First-principles data

Q: What does r2SCAN + Landauer transport give for F at the (10-11)[1-210] symmetric tilt grain boundary in hcp Ru (substituted for Ru, areal solute concentration 1.52 atoms/nm²) (remark: this method missed its lab check on pure metals' clean boundaries; may not be converged)?
A: The additional specific resistance due to the solute is 0.241 fΩ m², the AR is 0.525 fΩ m², the average electron reflection coefficient is 46.0 % and the G/A (Landauer) is 0.8770 ×10¹⁵ S/m².

Task: estimate the HSE06 ΔSCF result for an Al atom (bonded to 4 O at 1.75 to 1.80 Å; 2.4 Å from the defect's centre; 4.2 Å into the amorphous Al2O3 from the interface) at an O vacancy (charge +2; 4.4 Å into the amorphous Al2O3 from the interface) in a stack of bilayer of a-Al2O3 on top of a-SiO2 (remark: atoms' shifts narrowly missed their lab check; one small model of the interface; includes a wider rearrangement of the stack; the frozen core made Al's shifts 12% off in test molecules; not converged with the cell's size).
Answer: XPS binding-energy shift of Al 2p from the same atom's defect-free value 2.20 eV

Task: estimate the optB88-vdW on rev-vdW-DF2 geometries result for an ordered monolayer of the alkyne C14H26 (Si-H* + R-C≡CH → Si-CH=CHR*, R = dodecyl) on (100)-oriented silicon (2x1 reconstruction, each dimer atom passivated by one hydrogen atom) (3.38 × 10¹⁴ molecules/cm², 2 per cell) (remark: not checked against measurements).
Answer: grafting energy per molecule from the vapour onto the ungrafted surface (favourable when negative) -3.37 eV

Task: estimate the DFT-r2SCAN result for an O atom (bonded to 3 In and 1 Ga; 3.04 Å from the defect) at interstitial H (charge +1; as a hydroxyl; nearest metals In at 2.4 Å, In at 2.6 Å, Ga at 2.9 Å, In at 3.0 Å and Ga at 3.1 Å) in amorphous InGaZnO4 (remark: such values missed their lab check; a learned potential made the glass).
Answer: nuclear quadrupole coupling constant C_Q of ¹⁷O 1.86 MHz and quadrupolar asymmetry 0.30

Q: What does r2SCAN+rVV10//rev-vdW-DF2 give for the reaction CHCHCCCH2CHC* + O* → CCHCH2CCCHC* + OH* on Ir(111) (remark: the same calculation in rev-vdW-DF2 missed its lab check; a much lower path may exist)?
A: The E_act vs. separately adsorbed reactants is 1.89 eV.

Task: estimate the rev-vdW-DF2 result for SiBrCl(ads) on Si-terminated WSi2(112), tetragonal phase.
Answer: minimum Si-Si bond length between adsorbate and surface 2.28 Å, shortest adsorbate-to-substrate Si–W bond distance 2.54 Å, Cl–Si bond distance in the adsorbate 2.09 Å and Si–Br bond distance in the adsorbate 2.27 Å

Q: What does rev-vdW-DF2 give for SiH3(NiPr2) adsorbed on bare Cu(111) (coverage 1.14 per nm², reacted: split into SiC6H16N (on Cu) and H (on Cu), 1 Si-H bond opened) (remark: the same calculation in r2SCAN+rVV10 missed its lab check; other products may be lower)?
A: The E_ads for reactive adsorption from the gas phase (negative if exothermic) is -1.20 eV.

Task: estimate the DD-RSH-CAM result for the Cu interstitial in wurtzite BeO in P63mc (remark: this charge state isn't settled).
Answer: shortest Cu–O separation, defect charge -3 1.79 Å, shortest Cu–O separation, defect charge -4 1.91 Å and shortest Cu–Be separation, defect charge -5 1.92 Å

Task: estimate the ωB97M-V/SMD//B3LYP-D4 with no outer waters result for [Ge(OH)2(H2O)] (solvent: water) (S = 0 state in trigonal-pyramidal geometry).
Answer: energy of the highest occupied molecular orbital -9.007 eV, lowest virtual orbital energy ε_L (possibly a diffuse state) 1.053 eV, ΔG_solv (implicit solvent) -88.5 kJ mol⁻¹ and dipole moment 6.39 D

Task: estimate the harmonic transition-state theory on RPBE//rev-vdW-DF2 result for the N2H4* + Cl* → NH2NH* + HCl* step on the (100) surface of HfN with mixed Hf/N termination (remark: the program warned about an electronic state; freeing the products takes more than this barrier; probably too high; only an estimate, as no saddle converged; a reactant or product has no intact minimum).
Answer: 200 °C forward rate constant per site at unit coverages, log10(k/s⁻¹) -2.7, 300 °C forward rate constant per site at unit coverages, log10(k/s⁻¹) 0.4 and 400 °C forward rate constant per site at unit coverages, log10(k/s⁻¹) 2.5

Task: estimate the r2SCAN ΔSCF on r2SCAN+rVV10 geometries result for a surface Al atom (bonded to 3 O, and to N of the adsorbate; 0.1 Å above the adsorbate-free surface's top heavy atom) beside intact adsorbed NF3 on pristine (0001) facet of α-phase Al2O3 (adsorbed at a surface density of 0.73 × 10¹⁴ per cm²) (remark: its lab check passed, but had no case like this; its calibration, in a metal, may not carry over; at best metastable, as a reacted form is lower).
Answer: Al 2p3/2 BE (vs. E_vac of the adsorbate-free surface, one-point calibration to experiment) 78.85 eV

Task: estimate the rev-vdW-DF2 with HSE06 band edges result for Si substituting for Sb in AlSb in F-43m (chemical potentials referenced to the elemental phases) (remark: not checked against measurements).
Answer: defect formation energy with E_F halfway between the VBM and CBM 0.53 eV and most stable charge state with the Fermi level at midgap -1 e